DFT results

Formula  Symmetry  System  Functional  Remark  Formation energy [eV]
Mo2 Se2 Te4 W1  P-6m2, hexagonal  neutral Mo-on-W antisite, 36-atom cell, from the pure elements  OFR2  doubtful: it includes the strain energy of another functional's geometry  -0.45
Li1 O9 Ru2 Sr3  P-3, trigonal  neutral interstitial H atom, 45-atom cell, from the pure elements  r2SCAN-L  doubtful: it includes the strain energy of another functional's geometry  -0.64
Mg1 Ni2 O4  C2/m, monoclinic  neutral interstitial F atom, 28-atom cell, from the pure elements  r2SCAN  -  -1.35
Al2 Ga1 In1 P4  R3m, rhombohedral  neutral Al-site vacancy (site 2 of 2), 32-atom cell, from the pure elements  PBEsol  -  4.72
In1 La1 O1 Se2  Aem2, orthorhombic  neutral Se-site vacancy (next to 1 In), 30-atom cell, from the pure elements  r2SCAN  -  1.70
Ca3 Pd2  R-3, rhombohedral  neutral Ca-site vacancy (4-fold site), 30-atom cell, Ca-rich  HSE06  doubtful: it includes the strain energy of another functional's geometry  2.07
Fe2 Ni7  P-62m, hexagonal  neutral Ni-on-Fe antisite, 27-atom cell, Ni-rich  PBEsol  -  0.26
As1 P1 Sb2 Sc4  P2/m, monoclinic  neutral As self-interstitial, 32-atom cell, from the pure elements  LDA  doubtful: it includes the strain energy of another functional's geometry  1.41